Crystal & Space group & System & Theory & Remark & Result & experiment \\
\hline
ScCrO4 & I41/amd, #141 & - & DFT-LDA & doubtful: it includes the strain energy of another functional's geometry & formation energy per atom -2.80 eV per atom & - \\
Sn3S4Se2 & P3m1, #156 & - & DFT-LDA & - & computed width of the largest electronic gap close to EF 0.759 eV; computed E_gap (HOMO-LUMO) 0.759 eV & - \\
MgZn2O3(10-10) surface & P-3m1, #164 & t_film = 5.2 Å & DFT (PBEsol) & - & ionisation energy 4.98 eV & - \\
Zr2PtGe2(100) surface & P4/mbm, #127 & t_film = 9.8 Å & DFT (PBEsol) & - & computed band gap 0.00 eV & - \\
NaCl-type SnSe & - & Nb substituting for Sn, 1/16 substitution & r2SCAN meta-GGA & - & total spin moment ms of the cell 3 μB; largest on-site spin moment 2.134 μB & - \\
PtS2 & Fd-3m, #227 & - & TPSS & doubtful: it includes the strain energy of another functional's geometry & formation energy per atom -0.29 eV per atom & PtS2 (P-3m1): formation enthalpy = -110.4 kJ/mol (298 K) \\
Mo2WZrS6Te2 & Cm, #8 & - & HSE06+D3(BJ) & doubtful: it includes the strain energy of another functional's geometry & formation energy per atom -0.91 eV per atom & - \\
GaAl2BN4 & I-4, #82 & - & HSE06 hybrid DFT & - & computed band gap 4.33 eV & - \\
CdAl2Te4 & P-42m, #111 & neutral Al on the Cd site, relative to the pure elements, supercell of 28 atoms & r2SCAN meta-GGA & doubtful & defect formation energy 1.12 eV & - \\
LiTcF6 & Fm-3m, #225 & neutral Li on the Tc site, supercell of 32 atoms & HISS+SOC & doubtful: the average over energy may be far from the value at the Fermi level itself, and can even change the other way & density of states within about 0.4 eV of the Fermi energy 0.550 states/eV per atom & - \\
AgGaS2(100) surface & Pmn21, #31 & t_film = 7.8 Å & v2-sregTM & - & electron affinity 4.10 eV & - \\
KClF2(11-20) surface & R-3m, #166 & t_film = 8.6 Å & SCAN+rVV10 & doubtful: it includes the strain energy of another functional's geometry & surface energy 0.21 J m-2 & - \\